DFT results

SnWTe4 (Cm, #8) / MACE-MPA-0 (machine-learned potential) (remark: doubtful: it includes the strain energy of another functional's geometry) / E_form 0.00 eV per atom